First-principles data

We ran r2SCAN on aluminium [#225] (pulled along [100] under a steady isostatic pressure of 4 GPa, otherwise free to deform, stress and strain zeroed after pressurization) (remark: past the first instability in r2SCAN) and found that its spacing of the Al-Al neighbours stretched most by the load at 20% strain in tension is 3.028 Å, its spacing of the Al-Al neighbours stretched most by the load at 22.5% strain in tension is 3.064 Å, its spacing of the Al-Al neighbours stretched most by the load at 25% strain in tension is 3.101 Å, its spacing of the Al-Al neighbours stretched most by the load at 27.5% strain in tension is 3.138 Å, its spacing of the Al-Al neighbours stretched most by the load at 30% strain in tension is 3.175 Å and its spacing of the Al-Al neighbours stretched most by the load at 32.5% strain in tension is 3.213 Å.